Calculated properties

An O atom (of a hydroxyl; neighbours Ga at 1.95 Å (which has 5 O), In at 2.28 Å (6 O); H at 0.964 Å; 0.96 Å from the defect) at interstitial H (charge -1; as a hydroxyl; nearest metals Ga at 2.4 Å, Zn at 2.8 Å, In at 2.9 Å, Ga at 3.0 Å and Ga at 3.2 Å) in amorphous InGaZnO<sub>4</sub> with a low mass density of 5.24 g cm⁻³ was studied in DFT-r2SCAN (remark: such values missed their lab check; a learned potential made the glass; it may ionize in a larger cell; metals trap two of the electrons, and in HSE06 such forms are almost never as stable as charge +1; includes a lasting rearrangement of the glass), where its ¹⁷O quadrupole coupling C_Q (eQV_zz/h) equals -7.10 MHz and its η (EFG) equals 0.80.